| Formula | Symmetry | System | Method | Remark | Seebeck coefficient at 300 K (doping 1e+18 per cm³) [μV/K] | Seebeck coefficient at 300 K (doping 1e+19 per cm³) [μV/K] | Seebeck coefficient at 300 K (doping 1e+20 per cm³) [μV/K] | Seebeck coefficient at 300 K (doping 1e+21 per cm³) [μV/K] |
|---|---|---|---|---|---|---|---|---|
| trigonal Cs2 I6 Li1 Sc1 | P-3m1, No. 164 | hole carriers | r²SCAN + SOC | - | 592 | 395 | 208 | 84 |
| monoclinic Bi1 Lu1 O4 | P2_1/c, No. 14 | hole carriers | r²SCAN + SOC | The undoped crystal's own electrons and holes change the coefficient by 10 μV/K or more up to 10¹⁹ per cm³ at 900 K, and the second set's often at heavier doping and lower temperature too. Those values, of which some even have their sign reversed, hang on the gap, and on giving electrons and holes the same relaxation time. r2SCAN usually makes a gap too narrow. HSE06 gives these bands a gap of 2.15 eV; The holes are so heavy that they may hop rather than move in bands, which the calculation assumes | 719 | 521 | 323 | 139 |